First-principles data

[r2SCAN meta-GGA] bulk Si (Fd-3m) containing Sb_Si defects at a site fraction of 0.781% (3.9×10²⁰ cm⁻³), periodic dopants in charge state q = 0, undoped lattice parameters from r2SCAN: mean linear lattice strain if the cell were freed = 0.122 %, linear lattice strain per dopant density = 3.16 Å³
[r2SCAN meta-GGA] F-43m 3C-SiC with Sb impurities filling 6.25% of the Si sites (N_Sb = 3.0×10²¹ cm⁻³), periodic dopants in charge state q = 0, undoped lattice parameters from r2SCAN (remark: not checked against measurements): mean linear lattice strain if the cell were freed = 0.901 %, linear lattice strain per dopant density = 2.98 Å³, computed change in the band gap from the dopants' lattice strain alone = 0.018 eV
[r2SCAN meta-GGA] ZnO (space group P63mc) doped with 2.6×10²¹ cm⁻³ Zr (6.25% of the Zn sublattice), periodic dopants in charge state q = 0, undoped lattice parameters from r2SCAN (remark: not checked against measurements): mean linear lattice strain if the cell were freed = 1.265 %, lattice strain along c if the cell were freed = 0.426 %, lattice strain perpendicular to c if the cell were freed = 1.684 %, linear lattice strain per dopant density = 4.78 Å³, computed change in the band gap from the dopants' lattice strain alone = -0.041 eV
[r2SCAN meta-GGA] InP:O (F-43m, N_O = 3.1×10²⁰ cm⁻³, 1.56% of P sites), periodically arranged neutral dopants, cell fixed to the undoped r2SCAN+rVV10 one (remark: not checked against measurements): mean linear lattice strain if the cell were freed = -0.177 %, linear lattice strain per dopant density = -5.77 Å³, computed change in the band gap from the dopants' lattice strain alone = 0.031 eV
[r2SCAN meta-GGA] bulk Si (Fd-3m) containing Te_Si defects at a site fraction of 1.56% (7.7×10²⁰ cm⁻³), periodic dopants in charge state q = 0, undoped lattice parameters from r2SCAN: mean linear lattice strain if the cell were freed = 0.260 %, linear lattice strain per dopant density = 3.36 Å³
[r2SCAN meta-GGA] F-43m 3C-SiC with Al impurities filling 3.7% of the C sites (N_Al = 1.8×10²¹ cm⁻³), periodic dopants in charge state q = 0, undoped lattice parameters from r2SCAN (remark: not checked against measurements): mean linear lattice strain if the cell were freed = 1.119 %, linear lattice strain per dopant density = 6.24 Å³, computed change in the band gap from the dopants' lattice strain alone = 0.022 eV
[r2SCAN meta-GGA] ZnO (space group P63mc) doped with 1.2×10²¹ cm⁻³ Mg (2.78% of the Zn sublattice), periodic dopants in charge state q = 0, undoped lattice parameters from r2SCAN (remark: not checked against measurements): mean linear lattice strain if the cell were freed = -0.012 %, lattice strain along c if the cell were freed = -0.068 %, lattice strain perpendicular to c if the cell were freed = 0.016 %, linear lattice strain per dopant density = -0.10 Å³, computed change in the band gap from the dopants' lattice strain alone = 0.002 eV
[r2SCAN meta-GGA] InGaZnO4 (R3m) doped with lutetium to 7.7×10²⁰ atoms/cm³ (6.25% of the zinc sites), neutral impurities arranged periodically in a crystal with distinct Ga and Zn layers, at the pure host's r2SCAN lattice constants (remark: not checked against measurements): mean linear lattice strain if the cell were freed = 0.294 %, lattice strain along c if the cell were freed = 0.443 %, lattice strain perpendicular to c if the cell were freed = 0.219 %, linear lattice strain per dopant density = 3.83 Å³, computed change in the band gap from the dopants' lattice strain alone = -0.038 eV
[r2SCAN meta-GGA] GaN (space group P63mc) doped with 1.2×10²¹ cm⁻³ Zn (2.78% of the Ga sublattice), periodic dopants in charge state q = 0, undoped lattice parameters from r2SCAN (remark: not checked against measurements): mean linear lattice strain if the cell were freed = 0.043 %, lattice strain along c if the cell were freed = 0.136 %, lattice strain perpendicular to c if the cell were freed = -0.003 %, linear lattice strain per dopant density = 0.36 Å³, computed change in the band gap from the dopants' lattice strain alone = -0.013 eV
[r2SCAN meta-GGA] SnO2 (P42/mnm) doped on the Sn site at an atomic ratio Ge/(Ge + Sn) = 3.12% (8.6×10²⁰ cm⁻³), periodic dopants in charge state q = 0, undoped lattice parameters from r2SCAN (remark: not checked against measurements): mean linear lattice strain if the cell were freed = -0.248 %, lattice strain along c if the cell were freed = -0.305 %, lattice strain perpendicular to c if the cell were freed = -0.219 %, linear lattice strain per dopant density = -2.87 Å³, computed change in the band gap from the dopants' lattice strain alone = 0.089 eV
[r2SCAN meta-GGA] ZnO (space group P63mc) doped with 1.2×10²¹ cm⁻³ Ge (2.78% of the Zn sublattice), periodic dopants in charge state q = 0, undoped lattice parameters from r2SCAN (remark: not checked against measurements): mean linear lattice strain if the cell were freed = 0.268 %, lattice strain along c if the cell were freed = 0.450 %, lattice strain perpendicular to c if the cell were freed = 0.177 %, linear lattice strain per dopant density = 2.28 Å³, computed change in the band gap from the dopants' lattice strain alone = -0.015 eV
[r2SCAN meta-GGA] monoclinic β polymorph of Ga2O3 (C2/m) with Ga-site Ce doping (site fraction 4.17%, dopant density 1.6×10²¹/cm³), periodic array of neutral dopants, site beside 6 O, at the undoped r2SCAN lattice, site symmetry m (remark: not checked against measurements): mean linear lattice strain if the cell were freed = 0.958 %, lattice strain along a if the cell were freed = 0.947 %, lattice strain along b if the cell were freed = 1.310 %, lattice strain normal to a and b if the cell were freed = 0.617 %, linear lattice strain per dopant density = 6.04 Å³, computed change in the band gap from the dopants' lattice strain alone = -0.228 eV